DFT results

1. MgHf5Ru6 (Immm): r²SCAN absorption cross section per particle volume (C_abs/V) for a small sphere immersed in water, 400 to 700 nm 10 μm²/μm³, absorption cross section per particle volume (C_abs/V) for a small sphere immersed in water, 700 to 1350 nm 6.2 μm²/μm³